Simulation summary

With HSE06+D3(BJ), we obtain for gold(III) iodide (space group P2$_{1}$/c, #14) (remark: doubtful: it includes the strain energy of another functional's geometry) a formation energy of -0.31 eV/atom.

Calculations on Na2HI (space group P4/mmm) with LDA yield an elastic constant C12 of 16.26 GPa, an elastic constant C13 of 6.95 GPa, an elastic constant C33 of 45.94 GPa, an elastic constant C44 of 7.71 GPa, a Poisson's ratio (Hill average) of 0.257 and a longitudinal speed of sound in a polycrystal of 3.581 km/s.

With PET-OMAD-S (machine-learned potential), we obtain for TaRhAl$_{5}$ (space group P4/mmm, #123) (cell parameters taken from ZrRhAl$_{5}$) a shear modulus (Hill average) of 55.07 GPa, a Young's modulus (Hill average) of 140.9 GPa, an elastic constant C11 of 184.3 GPa, an elastic constant C12 of 59.71 GPa, an elastic constant C13 of 71.61 GPa and an elastic constant C33 of 184.8 GPa.

Calculations on Hf$_{2}$Ni$_{2}$AlAs (space group I$\bar{4}$2d, #122) (under uniaxial strain of +1% in the [001] direction) with DD-r²SCANH yield a calculated smallest direct gap of 0.852 eV.

With HSE03, we obtain for La$_{4}$PdCuZn$_{2}$ (space group P$\bar{6}$m2, #187) a density of states within about 0.2 eV of the Fermi level of 1.026 states/eV per atom.

Calculations on KAlHfTiO6 (space group F-43m) with PBEsol yield a density of states within about 0.2 eV of the Fermi level of 0.397 states/eV per atom.

With HSE06, we obtain for TiRh$_{4}$Zn$_{2}$Ge (space group P4/mmm, #123) (+2% equibiaxial strain in (001)) a volume of 13.7 Å³/atom.

With r²SCAN, we obtain for strontium hexafluoroplumbate (space group R$\bar{3}$, #148) a density of 6.286 g/cm³, a mean distance to the nearest neighbour of 2.160 Å, a lattice constant a of 7.157 Å, a lattice constant c of 7.304 Å and a mean distance from the Sr site to its 12 nearest neighbours of 2.725 Å.

With PBEsol, we obtain for Ti$_{3}$CoPd$_{2}$Ge$_{3}$ (space group Amm2, #38) a volume of 14.6 Å³/atom.

Calculations on AgFeI$_{4}$ (space group C2, #5) with r²SCAN yield a largest spin moment on one atom of 3.649 μB.

Calculations on magnesium metastannate (space group P4mm, #99) with LDA+U (remark: doubtful) yield a hole mass (harmonic mean over directions) of 2.215 m_e.

Calculations on C$_{6}$H$_{5}$FN$_{2}$ (space group P$\bar{1}$, #2) (P = 4 GPa) with r²SCAN+D3(BJ) (remark: doubtful) yield a hole mass (harmonic mean over directions) of 4.152 m_e.